Computed values

Ni4O(PO4)2 [P21/c] was studied in r²SCAN+U, where its number of electrons in occupied 3d states per Ni atom equals 8.2, its band center ε_3d − E_VBM of occupied Ni states equals -2.87 eV, its number of electrons in occupied 3p states per P atom equals 1.0, its band center ε_3p − E_VBM of occupied P states equals -6.21 eV, its number of electrons in occupied 2p states per O atom equals 5.1 and its band center ε_2p − E_VBM of occupied O states equals -3.83 eV.
Within DFT (r2SCAN), K2HfCl2F4 [C2/m] is found to have a number of electrons in occupied 2p states per F atom of 5.6 and a band center ε_2p − E_VBM of occupied F states of -2.25 eV.
Within DFT (r2SCAN), CsInF4 [Pbcm] is found to have a number of electrons in occupied 5p states per Cs atom of 5.9, a band center ε_5p − E_VBM of occupied Cs states of -4.07 eV, a number of electrons in occupied 5s states per In atom of 0.4, a band center ε_5s − E_VBM of occupied In states of -3.99 eV, a number of electrons in occupied 5p states per In atom of 0.5 and a band center ε_5p − E_VBM of occupied In states of -2.43 eV.
Within DFT (r2SCAN), Y2Zr2S7 [Imm2] is found to have a number of electrons in occupied 4d states per Y atom of 1.8, a number of electrons in occupied 4d states per Zr atom of 2.6, a number of electrons in occupied 3p states per S atom of 4.7 and a band center ε_3p − E_VBM of occupied S states of -3.00 eV.
Within r²SCAN+rVV10, Cs2PdBr3F [Amm2] is found to have a number of electrons in occupied 5p states per Cs atom of 6.0, a band center ε_5p − E_VBM of occupied Cs states of -6.97 eV, a number of electrons in occupied 4d states per Pd atom of 8.8, a band center ε_4d − E_VBM of occupied Pd states of -1.40 eV, a number of electrons in occupied 4p states per Br atom of 5.5 and a band center ε_4p − E_VBM of occupied Br states of -1.78 eV.
Ru-1212 (Sr2GdCu2RuO8) [P4/mbm] was studied in r²SCAN+U, where its number of electrons in occupied 5d states per Gd atom equals 1.2, its DOS-weighted average of E − E_F over occupied Gd 5d states equals -3.35 eV, its number of electrons in occupied 4f states per Gd atom equals 7.1, its DOS-weighted average of E − E_F over occupied Gd 4f states equals -2.89 eV, its number of electrons in occupied 3d states per Cu atom equals 9.2 and its DOS-weighted average of E − E_F over occupied Cu 3d states equals -3.71 eV.
Within DFT (r2SCAN), Sr2YPt4Sn3 [P-4m2] is found to have a number of electrons in occupied 5p states per Sn atom of 3.0 and a DOS-weighted average of E − E_F over occupied Sn 5p states of -3.17 eV.
BiIn2TeO8 [Cmmm] was studied in DFT (r2SCAN), where its number of electrons in occupied 5p states per In atom equals 0.7, its DOS-weighted average of E − E_F over occupied In 5p states equals -4.53 eV, its number of electrons in occupied 5s states per Te atom equals 0.7, its DOS-weighted average of E − E_F over occupied Te 5s states equals -10.76 eV, its number of electrons in occupied 5p states per Te atom equals 1.2 and its DOS-weighted average of E − E_F over occupied Te 5p states equals -6.62 eV.